DFT results

Crystal & Case & Theory & Remark & co-adsorption energy of the two reactant molecules (negative if bound) [eV] \\
\hline
a-SiO$_2$ with a surface Si-CH$_3$ concentration of 4.1 × 10¹⁴ cm⁻² & etch step (*O)3Si(CH3) + HF(g) + H2O(g) → (*O)2SiF(CH3) + *OH + H2O(g) (HF breaking the Si-O back bond, with H2O as the proton's relay), Si site with initial Si-O bond lengths of 1.62, 1.64 and 1.67 Å and Si-C of 1.85 Å, cleavage of the 1.62 Å bond, 1.45 nm² surface cell & HSE06-D3(BJ)//r²SCAN+rVV10 with a CCSD(T) cluster correction & not checked against measurements; one patch of a glass that a learned potential made; one site of one small amorphous model & -0.97 \\